r2SCAN+rVV10 run on free-standing ZrO2 slab (parent phase: antipolar orthorhombic Pbca, orientation: (100), cation layers: 6), planes indexed using lattice constants 10.1, 5.3, 5.1 Å, after adsorption of 1 HF on each face of the 27 Å² cell (remark: not checked against measurements) finished: σ_surf along the 5.08 Å cell vector (tension-positive convention) = -2.72 N/m, τ_⊥ (surface stress normal to the 5.08 Å cell edge, tension positive) = 0.15 N/m, abs. shear surface stress (along the 5.08 Å cell axis) = 0.03 N/m